First-principles data

cubic Rh in Fm-3m, cleavage through a sheet of Sn on Rh sites in the (111) plane, 4.0 Sn per nm² or 1 per 4 primitive cells of the plane, neutral cell, cut between atomic planes 2.19 Å apart by RPBE on rescaled r2SCAN geometries (remark: not checked against measurements) -> change in work of separation per Sn solute atom vs. the undoped crystal, without surface relaxation -0.90 eV, critical stress σc for rigid cleavage, estimated at the r²SCAN peak-stress opening 25.5 GPa, relative shift of the maximum traction from the pure-crystal value, estimated at the opening of maximum traction in r2SCAN -14.3 %
monoclinic HfO2 in P21/c, C on O's site next to Sr on Hf's site, charge -2, on the O site with 3 Hf at 2.04 to 2.14 Å, atom: C with 1 O at 1.61 Å, 3 Hf at 2.08 to 2.39 Å and 1 Sr at 2.63 Å, part of the defect by r2SCAN ΔSCF (remark: such values missed their lab check) -> C 1s BE shift referenced to the C_i defect with charge +4 -10.11 eV, initial-state contribution to the C 1s core-level shift relative to interstitial C in charge state +4 -8.95 eV, final-state contribution to the C 1s core-level shift relative to interstitial C in charge state +4 -1.16 eV
wurtzite GaN in P63mc, (F_N–Sc_Ga) defect complex, in its lowest form at each charge by DD-r2SCAN (remark: not checked against measurements) -> algebraically smallest eigenvalue of Pij, the elastic dipole tensor, in the 0 charge state (positive if the crystal expands) 9.6 eV, median of the three elastic dipole tensor eigenvalues for the defect with charge 0 (positive when the crystal tends to expand) 11.4 eV, maximum eigenvalue of the elastic dipole tensor Pij for q = 0 (positive = expansive) 16.2 eV
Sc/V co-substituted rutile TiO2 (1 Sc and 1 V per 16 f.u., each replacing one Ti), lowest arrangement found, stress-free, space group Cm, the ideal rutile cell's axes a ≤ b, single domain at 0 K and fixed strain by r2SCAN+rVV10 with PBEsol's Born charges and ε∞ (remark: this method missed its lab check; the cell is polar, so this may be a frozen ferroelectric's response; undoped rutile TiO2 comes out much too soft) -> ΔD/(ε0 ΔE) along c between E = ±1 MV/cm 208, field-induced polarisation along c at 1 MV/cm, stiffer sense 16.99 μC cm⁻², energy-storage density W at E = 1 MV/cm (E ∥ c, stiffer polarity) 7.72 J/cm³, induced dipole moment per unit volume at 1 MV/cm along +c or −c, whichever is dielectrically softer 19.62 μC cm⁻², energy stored per unit volume at 1 MV/cm with the field along c in the more easily polarised sense 9.03 J/cm³